Compound	Space group	System	Functional	Remark	ΔE_f [eV]
PtIn5	I4/mcm	neutral In vacancy (9-fold site), 24-atom cell, Pt-rich	PBEsol	doubtful	0.40